Simulation summary

* tetragonal Ba9SrTi10O30 (P4): PBE+D3 mean atomic volume 12.8 Å3/atom
* tetragonal BaCuSeF (P4/nmm): optB88-vdW mean atomic volume 20.6 Å3/atom
* delafossite palladium cobaltate: r²SCAN mean atomic volume 10.2 Å3/atom
* monoclinic chromium tetraphosphide (CrP4) (C2/c): r2SCAN+D3 mean atomic volume 15.2 Å3/atom